Computed values

Calculations on rhombohedral Li2MgCdN2 (R3m) with r²SCAN+rVV10 (remark: doubtful: it includes the strain energy of another functional's geometry) yield an enthalpy of formation of -0.47 eV per atom. With HSE06, we obtain for orthorhombic LiFeF4 (Cmmm) an enthalpy of formation of -2.80 eV per atom. Calculations on rhombohedral BaPdAgGa (R3m) with PBEsol yield an enthalpy of formation of -0.46 eV per atom. Calculations on rhombohedral Ag2PbGeCl6 (R3) with WC (remark: doubtful: it includes the strain energy of another functional's geometry) yield an enthalpy of formation of -0.73 eV per atom. Calculations on B5N2PAs2 (Cm) with LDA (remark: doubtful: it includes the strain energy of another functional's geometry) yield an enthalpy of formation of -0.19 eV per atom. Calculations on Sr2NiCuAs2 (P-6m2) with PBEsol yield an enthalpy of formation of -0.80 eV per atom. Calculations on trigonal RbHgScF6 (P312) with SCAN (remark: doubtful: it includes the strain energy of another functional's geometry) yield an enthalpy of formation of -3.06 eV per atom. With SCAN, we obtain for hexagonal Ta2Ti2VN5 (P-6m2) (remark: doubtful: it includes the strain energy of another functional's geometry) an enthalpy of formation of -1.42 eV per atom. Calculations on Sn3STe5 (P3m1) with rVV10 yield an enthalpy of formation of -0.14 eV per atom. With RPA@r²SCAN, we obtain for Sr2SnSiGe (Pm) an enthalpy of formation of -0.51 eV per atom. With AM05, we obtain for Hf2ZrS6 (Cm) (remark: doubtful: it includes the strain energy of another functional's geometry) an enthalpy of formation of -1.43 eV per atom. With PET-MAD-S 1.6 (machine-learned potential), we obtain for ZnSc2Hf (P4/mmm) an enthalpy of formation of -0.18 eV per atom.